Calculated properties

FeZrS₂ [Pmma]; PBEsol (remark: not the ground state); mean density of states in a window of roughly ±0.2 eV centred on EF: 0.689 states/eV per atom; electron spin polarization in an energy window around EF: -29.34 %; highest spin moment of any atom: 2.523 Bohr magnetons
AgLaOSe [P4/nmm]; LDA; average electron effective mass: 0.23 m₀
Al₄NiY₂Si₂ [I4/mmm]; HSE06; calculated VBM–CBM gap: 0.0 eV
Al₂Zr₂Sc₄SiC [I4/mmm], -3.6% uniaxial strain along [100]; PBEsol; V/N: 20 Å^3/atom